DFT results

Hf5AgSn3 (P6_3/mcm, hexagonal) was studied in OFR2, where its average DOS within approximately ±0.4 eV of the Fermi level equals 0.691 states/eV per atom.

TaNb9C5 (P3m1) was studied in HSE06, where its average DOS within approximately ±0.4 eV of the Fermi level equals 0.259 states/eV per atom.

Within r2SCAN, Sc substituting for Y in Ca3LaY3Te8 (R-3m) (1 in 6) is found to have an average DOS within approximately ±0.4 eV of the Fermi level of 0.354 states/eV per atom.

Ca2Zn2In (P4/mbm, tetragonal) was studied in PBEsol, where its average DOS within approximately ±0.4 eV of the Fermi level equals 0.579 states/eV per atom.